α-cristobalite SiO<sub>2</sub>(101) surface with 4.9 single silanol groups per nm², band of the bend of OH bonded to Si (mixed with the Si-O stretch of OH bonded to Si; motion of the slab's own bonds; the lower in wavenumber of 2 such; 2 modes per cell) at the reacting site after the step O-SiMe3* + MoO2Cl2 → O-MoO2Cl* + SiMe3Cl (earlier: SiMe3(NMe2) binds at O-H and loses NMe2 as HNMe2), cell area 1.6 nm²; rev-vdW-DF2 (remark: not checked against measurements; the product may have lower forms; less sure, as it couples to atoms that were held); infrared intensity (per cell, field normal to the surface): 22 km/mol